Calculated properties

| Crystal | System | Functional | Remark | Trajectory's peak potential energy above that of the defect-free crystal [eV] |
|---|---|---|---|---|
| antimony(III) telluride | Sb knock-on, tetradymite structure, bonded to 6 Te, 140-atom cell at 0 K, at r2SCAN+rVV10's lattice, kicked along [-0.49 -0.51 1 -0.26], 24° from pointing at a bonded neighbour, on a line that passes 1.3 Å from the Te atom 2.9 Å ahead, one trajectory after a recoil of 13.1 eV | RPBE on r2SCAN geometries | not checked against measurements | 9.59 |